{"compound": "Ba2AlTaO6", "space_group": "Fm-3m", "method": "r2SCAN+rVV10", "E_form [eV atom⁻¹]": -3.38}
{"compound": "GaBP2", "space_group": "P-6m2", "method": "rVV10", "E_form [eV atom⁻¹]": 0.44}
{"compound": "InAlO3", "space_group": "Cm", "method": "PBE+D3(BJ)", "remark": "doubtful: it includes the strain energy of another functional's geometry", "E_form [eV atom⁻¹]": -2.18}
{"compound": "SrLi2Si2", "space_group": "I4/mmm", "method": "r²SCAN", "E_form [eV atom⁻¹]": -0.36}
{"compound": "Al2Mo", "space_group": "P-3m1", "method": "r²SCAN", "remark": "doubtful: it includes the strain energy of another functional's geometry", "E_form [eV atom⁻¹]": -0.18}
{"compound": "MgIn2SiO6", "space_group": "I4/m", "method": "MACE-MPA-0 (machine-learned potential)", "E_form [eV atom⁻¹]": -2.10}
{"compound": "TaW2ReS8", "space_group": "P2/m", "method": "PET-OMat-S (machine-learned potential)", "remark": "doubtful: it includes the strain energy of another functional's geometry", "E_form [eV atom⁻¹]": -0.56}
{"compound": "SnSi4C5", "space_group": "R3m", "method": "GGA-PBE", "E_form [eV atom⁻¹]": 0.05}
{"compound": "W2MoGe3Si3", "space_group": "I4mm", "method": "r²SCAN", "E_form [eV atom⁻¹]": -0.14}
{"compound": "CdZn5O6", "space_group": "Cm", "method": "MACE-MPA-0 (machine-learned potential)", "E_form [eV atom⁻¹]": -1.48}
{"compound": "Hf2ZrNbO8", "space_group": "P2", "method": "SCAN", "remark": "doubtful: it includes the strain energy of another functional's geometry", "E_form [eV atom⁻¹]": -3.49}
{"compound": "Cu2ScGaO4", "space_group": "P312", "method": "MACE-MPA-0 (machine-learned potential)", "E_form [eV atom⁻¹]": -1.96}
{"compound": "Pb4Sn3Se7", "space_group": "R-3m", "system": "R-3m order with 29% unlike pairs", "method": "LDA", "E_form [eV atom⁻¹]": -0.49}
{"compound": "BAlAsSb", "space_group": "R3m", "method": "r²SCAN", "remark": "doubtful: it includes the strain energy of another functional's geometry", "E_form [eV atom⁻¹]": -0.05}
{"compound": "rutile GeO2", "space_group": "P42/mnm", "expt.": "formation enthalpy -580 kJ/mol (α, tetragonal)", "method": "GGA-PBEsol", "E_form [eV atom⁻¹]": -1.75}
{"compound": "W4AlS8", "space_group": "F-43m", "method": "GGA-PBEsol", "E_form [eV atom⁻¹]": -0.80}
{"compound": "RbLiCoO2", "space_group": "Cccm", "method": "PBE+U", "E_form [eV atom⁻¹]": -1.54}
{"compound": "MgZn2O3", "space_group": "Cm", "method": "RPBE", "E_form [eV atom⁻¹]": -1.74}
{"compound": "NbW3S4Se4", "space_group": "P3m1", "method": "SCAN", "remark": "doubtful: it includes the strain energy of another functional's geometry", "E_form [eV atom⁻¹]": -0.73}
{"compound": "Nd2MnAs2", "space_group": "Cmcm", "method": "GGA-PBE", "E_form [eV atom⁻¹]": -0.98}
{"compound": "Co3Pt3Fe2", "space_group": "R3m", "method": "r²SCAN", "remark": "doubtful: it includes the strain energy of another functional's geometry", "E_form [eV atom⁻¹]": -0.05}
{"compound": "Au2CuClBr2", "space_group": "P3m1", "method": "LDA", "remark": "doubtful: it includes the strain energy of another functional's geometry", "E_form [eV atom⁻¹]": -0.04}
{"compound": "CuGaS2", "space_group": "Ama2", "method": "SevenNet-0+D3(BJ) (machine-learned potential)", "E_form [eV atom⁻¹]": -0.61}
{"compound": "Zn2SnSe2Te", "space_group": "Imm2", "method": "GGA-PBEsol", "E_form [eV atom⁻¹]": -0.31}